cubic CsRbTe [F-43m, cubic]
functional: r²SCAN
remark: without LO-TO splitting
ω_max(Γ): 77 cm⁻¹